formula, space group, case, functional, defect formation energy [eV]
Pb4GeTe5, R-3m, "neutral V_Te, Te-rich regime", r2SCAN+rVV10, 2.30
SrZrTeO6, P312, "neutral V_O, O-rich regime", DFT (r2SCAN), 3.33
MgNiSiO4 olivine, -, "neutral V_O, O-rich regime", r2SCAN+U, 6.04
BaZn2O3, Immm, "neutral O vacancy, O-rich", DFT (r2SCAN), 4.63
In2HfS3, P21/m, "neutral V_In, In-rich regime", DFT (r2SCAN), 0.36
half-Heusler MgPtSb, -, "neutral V_Sb, Sb-rich regime", DFT (r2SCAN), 2.65
Ca3Mg7Pt4, C2/m, "neutral V_Mg, Mg-rich regime", DFT (r2SCAN), 1.16
YInS3, P21/m, "neutral In vacancy, In-rich", DFT (r2SCAN), 4.82
Pd5Ga2, Pnma, "neutral V_Pd, Pd-rich regime", DFT (r2SCAN), 1.25
LiInSiSe4, I-4, "neutral V_Se, Se-rich regime", r2SCAN+rVV10, 2.35
Bi8Se3, R-3m, "neutral V_Bi, Bi-rich regime", r2SCAN+rVV10, 0.47
In5As3Se3, Pmm2, "neutral Se vacancy, Se-rich", r2SCAN+rVV10, 1.46
ullmannite-type BiIrSe, -, "neutral V_Se, Se-rich regime", DFT (r2SCAN), 3.56
Sr(N3)2, Fddd, "neutral N vacancy, N-rich", DFT (r2SCAN), 0.68
RbPd3O6, C2/m, "neutral V_O, O-rich regime", DFT (r2SCAN), 0.67
CsSmCdSe3, Cmcm, "neutral V_Se, Se-rich regime", r2SCAN+rVV10, 3.02